First-principles data

IrO$_{4}$Ta (I4$_{1}$md, no. 109) / r2SCAN / hole effective mass in the ab plane 1.4 m_e / m$_{h}$* along c 1.2 m_e
CoIrSb$_{2}$Zr$_{2}$ (Pm, no. 6) / r2SCAN / b-axis hole effective mass 0.68 m_e / effective mass of holes in the a direction 0.76 m_e / m$_{h}$* (⊥ ab plane) 8.3 m_e
Al2O3 (P21/c) / r2SCAN / b-axis hole effective mass 2.7 m_e / hole effective mass at 5° from the a axis 3.6 m_e / valence-band hole effective mass at an angle of 5° to the reciprocal axis c* 6.8 m_e
Cl$_{2}$Cr (P2$_{1}$/c, no. 14) / r2SCAN+U / hole mass 25° off [101] 2.8 m_e / b-axis hole effective mass 5.7 m_e / hole mass 18° off [10$\bar{1}$] 43 m_e